NiIr₃ (space group R3̄m, rhombohedral) by PBEsol -> net magnetic moment μ 0.0 Bohr magnetons per atom
Rh₃Cr (space group Pm3̄m, cubic), +2% isotropic strain within the (001) plane by LDA -> net magnetic moment μ 0.3 Bohr magnetons per atom
CoCu4Ag4 (space group I4/mmm) by HISS (remark: not the ground state) -> net magnetic moment μ 0.2 Bohr magnetons per atom
FeSc₂BaO₆ (space group R3̄, rhombohedral) by MVS -> net magnetic moment μ 0.4 Bohr magnetons per atom
CoPt2Pd (space group P4/mmm) by PBEsol -> net magnetic moment μ 0.7 Bohr magnetons per atom
NiFe₇ (space group Pmmm, orthorhombic) by LDA -> net magnetic moment μ 2.2 Bohr magnetons per atom
CsTiSe2 (space group C2/c) by MGGAC -> net magnetic moment μ 0.3 Bohr magnetons per atom
Cs2CrClBr5 (space group I4mm) by vdW-DF-cx -> net magnetic moment μ 0.2 Bohr magnetons per atom
Hg2Mn2STe3 (space group Pmmm) by optB88-vdW -> net magnetic moment μ 1.2 Bohr magnetons per atom
Ga₂Co₂RhIrHf₂ (space group P4̄m2, tetragonal) by r2SCAN -> net magnetic moment μ 0.3 Bohr magnetons per atom
beta-O (space group R-3m) by r2SCAN -> net magnetic moment μ 1.0 Bohr magnetons per atom
MnPt6In (space group P4/mmm), +1.8% shear strain between [110] and [001] by WC -> net magnetic moment μ 0.5 Bohr magnetons per atom